Computed values

| Formula | Case | Method | Remark | Result |
|---|---|---|---|---|
| BSG (Si30B8O72, B:Si = 4:15) | reaction Si-O + H2 → Si-H + H-O of one molecule with one Si-O bond, at the bond with the lowest transition state found | PBE0-D3(BJ) on r2SCAN+rVV10 geometries | barely checked against measurements; the glass is a bond-switching model; probably about 0.2 eV too low, to judge by coupled cluster on molecules | activation barrier (from the molecule's lowest state beside the bond) 2.02 eV |
| a-HfSiO4 | reaction Hf-O + CH3OH → Hf-OCH3 + H-O of one molecule with one Hf-O bond, at one 2.02 Å bond picked as typical, with the attacked Hf bonded to 6 O, and the leaving O to 3 Hf at angles of 113° and 147° to the bond | r2SCAN on r2SCAN+rVV10 geometries | barely checked against measurements; a learned potential made the glass; other bonds change too; probably about 0.2 eV too low, to judge by coupled cluster on molecules; the search is unsure in glasses with a metal; the attacked bond doesn't fully break | transition-state energy (relative to the free gas and the empty glass) 1.36 eV |